DFT results

Formula & Space group & Case & Functional & net spin magnetisation per cell [μ_B] & Highest spin magnetic moment among all atomic sites [μ_B] \\
\hline
AgNCO & P21/m & Mn substituting for Ag, 1 in 8 & rVV10 & 4 & 3.431 \\